DFT results

With PET-MAD-S 1.6 (machine-learned potential), we obtain for the neutral V$_\text{Zr}$ defect (site 2 of 3) in rhombohedral Zr$_5$C$_3$N$_2$ in R$\bar{3}$m (supercell size: 40 atoms, reference: pure elements) a formation energy E$_f$ of 6.12 eV.

With HISS, we obtain for the (11$\bar{2}$0) rhombohedral ZnAlAsS surface in R3m (7.8 Å thin film) an ionization potential (IP) of 6.50 eV.

Calculations on hexagonal Na$_3$Sr$_3$AsSb$_2$ in P$\bar{6}$2m with HSE yield a theoretical energy gap of 1.63 eV.

With r²SCAN, we obtain for rhombohedral ordered CoSe$_{0.75}$S$_{1.25}$ in R3 a DOS near E$_F$ (about ±0.4 eV) of 0.752 states/eV per atom.

With MACE-MPA-0 (machine-learned potential), we obtain for Ge substituting for Sb (site 3 of 3) in Ga2AlAsSb2 in P2 (1 in 8) a substitution energy of 0.44 eV.

Calculations on AlGa3Se2S2Te2 in P1, triclinic with GGA-PBEsol yield an E$_f$ of -0.58 eV atom⁻¹.

Calculations on the neutral Fe$_\text{Ga}$ defect (next to 4 Fe, 9 Ga and 1 Sc) in orthorhombic ScFe$_5$Ga$_7$ in Imm2 (26-atom simulation cell) with r²SCAN yield a mean radial displacement of the defect's first coordination shell (positive outward) of -0.038 Å and a max. displacement of host atoms of 0.090 Å.

Calculations on the Au$_\text{Pt}$ defect in cubic RhPtSi in F$\bar{4}$3m (1 of 8 replaced) with HSE yield a DOS near E$_F$ (about ±0.4 eV) of 0.249 states/eV per atom.

Calculations on the (100) monoclinic Ga$_4$AlN$_3$P$_2$ surface in C2 (15.4 Å thin film) with vdW-DF3-opt2 (remark: doubtful: it includes the strain energy of another functional's geometry) yield an E$_{surf}$ of 2.05 J m-2.

Calculations on the (110) tetragonal Mg$_4$AgGa$_5$ surface in P4/mmm (8.4 Å thin film) with PET-MAD-S 1.6 (machine-learned potential) yield an E$_{surf}$ of 0.72 J m-2.

Calculations on a neutral Cu vacancy in CaCuF6 in R-3 (32-atom cell) with HISS yield a total spin magnetic moment of the cell of 1 μ_B and a largest local spin magnetic moment μ$_{spin}$ of 0.661 μ_B.

With LDA, we obtain for monoclinic GaGe$_3$C$_3$N in Pm a cell volume per atom of 11.5 Å^3/atom.